First-principles data

4H-SiC [P63mc], Ir on Si's site, 4H polytype, hexagonal (h) Si site, charge +1, no free-carrier scattering, 1e20 defects/cm³, averaged over directions / r²SCAN + T-matrix and Boltzmann transport (remark: this method missed its lab check on dopants that give free carriers) / lattice thermal conductivity at 300 K (with only the defect's mass change): 138 W/(m K)